Simulation summary

According to r2SCAN+rVV10//rev-vdW-DF2, Rh(CH3)Cl2 adsorbed on Al/Rh-terminated RhAl(110) (remark: the same calculation in rev-vdW-DF2 missed its lab check) has a ΔE$_{f}$ [Rh(s), CH$_{4}$(g), HCl(g), H$_{2}$(g) reference] of -1.00 eV.

At the r2SCAN+rVV10 level, a free-standing (111) slab of monoclinic (P21/c) HfO$_{2}$ with 5 cation layers (H$_{2}$O uptake: 1 per 49 Å² per face) (remark: not checked against measurements) shows a ⟨q$_{Bader}$⟩ of cations in cation layer 1 (surface layer = 1, average of both faces) of 2.64 e, a ⟨q$_{Bader}$⟩ of cations in cation layer 2 (surface layer = 1, average of both faces) of 2.65 e and a ⟨q$_{Bader}$⟩ of cations in cation layer 3 (surface layer = 1, average of both faces) of 2.65 e.

According to HSE06 on r2SCAN geometries, an O atom (bonded to 2 In and 1 Ga at 1.97 to 2.10 Å) in a-InGaZnO$_{4}$ cooled at a rate of 3 × 10¹² K/s (defect-free, melt-quenched sample 3) (remark: such values missed their lab check; a learned potential made the glass) has a nuclear quadrupole coupling constant C_Q of ¹⁷O of 4.67 MHz.

At the rev-vdW-DF2//r2SCAN+rVV10 level, the reaction Hf* + F* + CH4(g) → Hf(CH3)* + HF(g) at a top Hf atom (originally bonded to 6 F) on (100) surface of HfF$_{4}$ (1.52 nm² surface cell) (remark: not checked against measurements) shows an energy change on ligand uptake of 2.30 eV.